Within r²SCAN molecular dynamics, the recoil ejection of O from the surface of bare TiN(100) modified by O replacing N (1.4 per square nanometre) (O sitting 0.14 Å below the top atom, 5-fold coordinated to substrate Ti, one run after a 8.929 eV kick straight out along the normal, lateral cell area 0.71 nm², 0 K) is found to have a perpendicular kinetic energy E_⊥ of O at 5.25 fs of 8.39 eV, a perpendicular kinetic energy E_⊥ of O at 10.77 fs of 7.17 eV, a perpendicular kinetic energy E_⊥ of O at 15.81 fs of 5.76 eV, a perpendicular kinetic energy E_⊥ of O at 22.83 fs of 3.82 eV, a perpendicular kinetic energy E_⊥ of O at 31.69 fs of 2.29 eV and a perpendicular kinetic energy E_⊥ of O at 41.08 fs of 1.47 eV.